{"formula": "H/Si(100)-(2×1) (1 ML, one H per dimer atom)", "case": "surface Si atom (bonded to H and 2 Si, and to C of the adsorbate; 0.1 Å above the adsorbate-free surface's top heavy atom; one of 2 alike) beside reacted CO (inserted into a surface Si-Si bond), adsorbed at an areal density of 0.85/nm²", "xc": "r2SCAN ΔSCF on r2SCAN+rVV10 geometries", "remark": "other products may be lower", "Si 2p3/2 binding energy (referenced to the vacuum level of the adsorbate-free surface, calibrated to one measured line) [eV]": 104.16, "Si 2p3/2 BE shift from the substrate signal [eV]": 0.31, "initial-state term of ΔEB(Si 2p3/2) relative to the substrate line [eV]": -0.07, "Si 2p3/2 final-state shift vs. the substrate line [eV]": 0.38}
{"formula": "imidazole adsorbed on Ru(0001), with a full layer of H in fcc hollows", "case": "associative (non-dissociative) adsorption at 0.99 nm⁻²", "xc": "r2SCAN+rVV10", "deformation energy of the surface [eV]": 0.00, "adsorbate deformation energy [eV]": 0.00, "adsorbate-surface interaction energy E_int at the adsorbed geometry [eV]": -0.53, "nonlocal dispersion contribution to the adsorption energy [eV]": -0.34}
{"formula": "amorphous In-Ga-Zn-O (In:Ga:Zn = 1:3:2)", "case": "Ga atom (with a share of the trapped electrons; neighbours O at 1.84, 1.96 and 2.03 Å; nearest metal Zn at 2.53 Å; 1.61 Å from the defect) at an O vacancy (charge 0; the missing O was bonded to 1 In, 1 Ga and 1 Zn; nearest metals Zn at 1.5 Å, Ga at 1.6 Å, In at 2.5 Å, Ga at 3.1 Å and Ga at 3.1 Å)", "xc": "r2SCAN ΔSCF", "remark": "not checked against measurements; a learned potential made the glass", "EB(Ga 2p) − ⟨EB(Ga 2p, defect-free film)⟩ [eV]": -0.43}
{"formula": "CoSi2", "sg": "Fm-3m", "case": "dissolved Na, rich limits set by the pure elements or spontaneous vacancies, ignoring other compounds", "xc": "RPBE on r2SCAN geometries", "remark": "not checked against measurements", "Co-rich equilibrium activation enthalpy of interstitial diffusion, with its most stable site as the zero of energy [eV]": 2.57, "Si-rich equilibrium activation enthalpy of interstitial diffusion, with its most stable site as the zero of energy [eV]": 2.17}
{"formula": "amorphous Si3N4 with 4.3 NH2 and 4.3 NH per nm²", "case": "reaction N-H* + RuCp2 → N-Ru(C5H5)* + CpH (RuCp2 = bis(cyclopentadienyl)ruthenium), 1.16 nm² cell", "xc": "optB88-vdW//r2SCAN+rVV10", "remark": "r2SCAN+rVV10 missed its lab check on barriers; its edge-sharing tetrahedra may be unusually reactive; one patch of a glass that a learned potential made; the slab has a lower form", "surface reaction barrier starting from the adsorbed state [eV]": 2.37, "transition-state energy referenced to the reactants at infinite separation [eV]": 1.47}
{"formula": "amorphous In-Ga-Zn oxide (In:Ga:Zn = 1:2:1)", "case": "Ga atom (bonded to 4 O at 1.79 to 1.86 Å), defect-free, quenched sample 4", "xc": "r2SCAN meta-GGA", "remark": "such values missed their lab check; a learned potential made the glass", "C_Q(⁷¹Ga) [MHz]": 15.9, "quadrupole asymmetry parameter η": 0.28}
{"formula": "a 3-atom Au cluster on bare GaN(10-10)", "case": "unreacted with the surface", "xc": "rev-vdW-DF2", "remark": "the same calculation in r2SCAN+rVV10 missed its lab check; the flat form isn't level", "energy of the heaped or upright form less the flat-lying form [eV]": 0.51}
{"formula": "O2 adsorbed on the hydroxylated (10-10) surface of wurtzite ZnO carrying 3.0 terminal OH, 3.0 bridging OH and 3.0 H2O per nm²", "case": "associative (non-dissociative) adsorption at 0.75 nm⁻²", "xc": "r2SCAN+rVV10", "adsorbate charge state from Bader charge analysis (net charge, electron gain negative) [e]": -0.02, "vacuum level shift upon adsorption [eV]": -0.02, "adsorbate magnetic moment, Hirshfeld spin analysis, magnitude [μB]": 1.97}
{"formula": "non-crystalline Si2N2O", "case": "reaction Si-O + H2 → Si-H + H-O of one molecule with one Si-O bond, attack on Si bonded to 3 O and 1 N, cleaving one 1.63 Å bond to O that bridges 2 Si at 120°, site chosen for low TS energy", "xc": "transition-state theory on r2SCAN+rVV10", "remark": "not checked against measurements; a learned potential made the glass; may be several orders of magnitude too high; the attacked bond doesn't fully break; no tunnelling or back reaction", "base-10 logarithm of the unimolecular rate constant in s⁻¹ for reaction of the pre-reactive complex at 25 °C": -16.9, "log10 of the rate in s⁻¹, normalized per bond, at the equilibrium gas loading for 1 bar and 25 °C": -20.8}
{"formula": "wurtzite GaN with Sb on 4.17% of the cation sites", "case": "stress-free, one quasi-random Ga46Sb2N48 cell", "xc": "DFT-LDA", "remark": "the same calculation in HSE06 missed its lab check", "theoretical energy gap (counting any defect levels) [eV]": 0.83}
{"formula": "gas-phase ion-pair formation e⁻ + Ru(OMe)2 → Ru(OMe)⁺ + OCH3⁻ + e⁻", "xc": "CCSD(T)//ωB97X-D3(BJ)", "remark": "not checked against measurements", "thermochemical onset at 0 K [eV]": 9.34}
{"formula": "aqueous cleavage of the Si-Si bond of SiH3-SiH3 (a cluster model of silicon) by HO2⁻ (keeping its O-O bond)", "case": "with 3 extra explicit water molecules and 1 M etchant, via an associative route", "xc": "r2SCAN-D4/SMD//B3LYP-D4", "remark": "this method missed its lab check; the change with temperature is unreliable", "log10 of the per-bond transition state theory rate in s⁻¹ at 80 °C in 1 M etchant": 2.8}